Computed values

Al5Co4Ir [P4/mmm], (110) facet, 6.1 Å film
functional: r2SCAN
calculated bandgap energy: 0.00 eV

SrTe2 [I4/mcm], (100) facet, 3.5 Å film
functional: PBEsol
VBM depth below vacuum: 4.59 eV

Fe8Ga [I4/mmm], (110) surface, 11.9 Å film
functional: PBEsol
net magnetic moment μ: 1.92 μB/atom

AuLaS2 [R-3m], (10-10) facet, 7.7 Å film
functional: PBEsol
VBM depth below vacuum: 4.41 eV

SnIn2ZnP4 [I-42m], Cd_In, 1 in 8
functional: HSE06
calculated max. energy gap near E_F: 1.382 eV
calculated energy of the lowest unoccupied state relative to the highest occupied state: 0.000 eV

Sn2NiAuBa [P4/nmm], (100) facet, 4.7 Å film
functional: r2SCAN
remark: doubtful
N(E) within ~0.2 eV of E_F: 0.422 states/eV per atom

ZnCd3Se4 [Pmm2], Mg_Zn, 1 in 4
functional: HSE06
calculated max. energy gap near E_F: 1.681 eV
calculated energy of the lowest unoccupied state relative to the highest occupied state: 1.681 eV

PdNi4 [C2/m], (001) surface, 15.9 Å film
functional: MEAM (force field)
surface formation energy: 2.00 J/m2

ScSbSe2Te [Cm], nanosheet, 2 layers
functional: r2SCAN+D3(BJ)
remark: doubtful: the gap is so narrow that the bands may be inverted
harmonic average of the effective mass of holes over crystal directions: 0.677 m_0

TaNi6Cu5 [P2/m], (001) surface, 18.4 Å film
functional: HSE06
calculated bandgap energy: 0.00 eV

K6MnTe4 [P63mc], neutral Te vacancy (7-fold site), 44-atom cell, from the pure elements
functional: r2SCAN+rVV10
remark: doubtful: it includes the strain energy of another functional's geometry
defect formation enthalpy ΔH_f: 4.28 eV

IrAs3 [Im-3], P substituting for As, 1 in 24
functional: r2SCAN+SOC
substitution energy E_sub: -0.18 eV

AlTiZrSc [P4/nmm], neutral Zr_Al, 32-atom cell, from the pure elements
functional: OFR2
remark: doubtful: it includes the strain energy of another functional's geometry
defect formation enthalpy ΔH_f: 1.56 eV

In3Ir2Sc3 [P-62m], (10-10) facet, 12.8 Å film
functional: HSE06
remark: doubtful: it includes the strain energy of another functional's geometry
surface formation energy: 1.65 J/m2

Ru2TaTi3 [P4/mmm]
functional: HSE06
N(E) within ~0.2 eV of E_F: 0.545 states/eV per atom

Mo2VC2 [R-3m], (11-20) facet, 10.3 Å film
functional: r2SCAN+SOC
remark: doubtful: it includes the strain energy of another functional's geometry
surface formation energy: 3.02 J/m2